Simulation summary

## ScWN3 (R3c)
r2SCAN with spin-orbit coupling results
electronic band gap E<sub>g</sub> at the r²SCAN+SOC level: 1.75 eV

## Cd<sub>5</sub>Se<sub>4</sub>S (P3m1)
r2SCAN with spin-orbit coupling results
electronic band gap E<sub>g</sub> at the r²SCAN+SOC level: 1.01 eV

## Cd<sub>3</sub>BeTe<sub>4</sub> (P-43m)
r2SCAN with spin-orbit coupling results
electronic band gap E<sub>g</sub> at the r²SCAN+SOC level: 1.48 eV

## ZnInAsTe (R3m)
r2SCAN with spin-orbit coupling results
electronic band gap E<sub>g</sub> at the r²SCAN+SOC level: 0.50 eV